Crystal; Symmetry; Case; Theory; Result
Ba5In; P4/mmm; -; HSE12; cell volume per atom 58.7 A^3/atom
Al3 Co4 Ge1; Pmmm, #47; -; HSE06; magnetic moment 0.34 μ_B/atom
KTe; Pbam; -; r2SCAN; lowest zone-center optical phonon frequency (negative if imaginary) 28.55 1/cm
Mg1 Na1 O4 Sb1; I-4, #82; at 20 GPa; r2SCAN+D3(BJ)-ATM+SOC; cell volume per atom 11.1 A^3/atom
Ni1 Ru1 Ta1 Zn1; Pmmm, #47; -; r2SCAN; "total EPC strength λ 0.360; electron mean free path at 300 K 5.984 nm"
sodium tin tribromide; Cmc2_1, #36; -; rVV10; computed direct band gap 2.386 eV
Ag2 Sb1; Fm-3m, #225; constrained to the Rh2Sb lattice; r2SCAN; "⟨dNN⟩ 2.596 Å; average of the 4 shortest interatomic distances from the Ag site 2.596 Å"
silicon(IV) sulfide; P2_1/c, #14; -; rVV10; lowest zone-center optical phonon frequency (negative if imaginary) 80.09 1/cm